Computed values

With r²SCAN, we obtain for LaCa$_2$CP [P4mm, No. 99] (under 2 GPa) a volumetric change of -3.890 %. With PBE, we obtain for AlAuCo [Pm, No. 6] (under 2.5 GPa) a unit-cell parameter a of 4.837 Å, a b of 5.442 Å, a c-axis length of 6.562 Å, a volumetric mass density of 10.95 g cm⁻³, an average distance from each atom to its closest neighbor of 2.515 Å and an average Au-site bond length (13 nearest neighbors) of 2.763 Å. With PBEsol, we obtain for AlFe$_2$Ru$_3$O$_9$ [Cmmm, No. 65] (remark: not the ground state; doubtful) an average volume per atom of 10.5 Å^3/atom. With PBE, we obtain for NiFe [P4/mmm, No. 123] (using the FePt cell parameters) a magnetic moment per atom of 1.76 μB per atom. When unstrained Fe0.5Ni0.5 (alloy, Fm-3m) is measured, the saturation moment per atom is 1.56 μB (single crystal, 300 K, disordered, volume magnetization).